compound, system, theory, remark, result
the aqueous reaction HF + Al(OH)2(OAlCl2(H2O))(H2O) → AlFCl2(H2O) + Al(OH)3(H2O), "undissociated molecules at 1 mol/L in pure water, no explicit solvent", PBE0-D3(BJ)/SMD//B3LYP-D4, checked against only a few measurements; the continuum hydrates HF too weakly, Gibbs energy of reaction at 25 °C -5.7 kJ/mol
the aqueous reaction H2O + AlCl2(NH2)(H2O) → NH3 + AlCl2(OH)(H2O), "undissociated molecules at 1 mol/L in pure water, no explicit solvent", DLPNO-CCSD(T)/CBS//B3LYP-D4 plus ωB97M-V/SMD solvation, checked against only a few measurements, Gibbs energy of reaction at 25 °C 33.0 kJ/mol
the aqueous reaction H2O2 + Si(OH)3(OAs(OH)2) → Si(OH)3(OOH) + As(OH)3, "undissociated molecules at 1 mol/L in pure water, no explicit solvent", PBE0-D3(BJ)/SMD//B3LYP-D4, checked against only a few measurements, Gibbs energy of reaction at 25 °C 17.2 kJ/mol
the aqueous reaction H2O2 + Si(OH)3(OGe(OH)3) → Si(OH)3(OOH) + Ge(OH)4, "undissociated molecules at 1 mol/L in pure water, no explicit solvent", PBE0-D3(BJ)/SMD//B3LYP-D4, checked against only a few measurements, Gibbs energy of reaction at 25 °C 20.9 kJ/mol
transformation of NH2OH plus GeH(GeH3)3 into GeH(GeH3)2(ONH2) plus GeH4 under aqueous conditions, "1 M undissociated species in pure water, implicit solvent only", ωB97M-V/SMD//B3LYP-D4, checked against only a few measurements, Gibbs energy of reaction at 25 °C 17.8 kJ/mol; electronic energy of reaction 29.8 kJ/mol
transformation of S(O)2(OH)(OOH) plus SiH2(OH)(SiH3) into H2SO4 plus SiH2(OH)(OSiH3) under aqueous conditions, "1 M undissociated species in pure water, implicit solvent only", DLPNO-CCSD(T)/CBS//B3LYP-D4 plus ωB97M-V/SMD solvation, checked against only a few measurements, Gibbs energy of reaction at 25 °C -566.6 kJ/mol
transformation of SiH2(NH2)(SiH3) plus H2O into SiH2(OH)(NH2) plus SiH4 under aqueous conditions, "1 M undissociated species in pure water, implicit solvent only", DLPNO-CCSD(T)/CBS//B3LYP-D4 plus ωB97M-V/SMD solvation, checked against only a few measurements, Gibbs energy of reaction at 25 °C -110.8 kJ/mol
transformation of S(O)2(OH)(OOH) plus GeH2(OH)(SiH3) into H2SO4 plus GeH2(OH)(OSiH3) under aqueous conditions, "1 M undissociated species in pure water, implicit solvent only", ωB97M-V/SMD//B3LYP-D4, checked against only a few measurements, Gibbs energy of reaction at 25 °C -473.0 kJ/mol; electronic energy of reaction -478.7 kJ/mol
aqueous reaction S(O)2(OH)(OOH) + H14Si9 (SMILES [SiH2]1[SiH]2[SiH2][SiH]3[SiH2][SiH]1[SiH2][SiH]3[SiH2]2) → H2SO4 + H14OSi9 (SMILES O[Si]12[SiH2][SiH]3[SiH2][SiH]([SiH2][SiH]1[SiH2]3)[SiH2]2), "1 M undissociated species in pure water, implicit solvent only", LC-ωPBE-D3(BJ)/SMD//B3LYP-D4, checked against only a few measurements, Gibbs energy of reaction at 25 °C -420.8 kJ/mol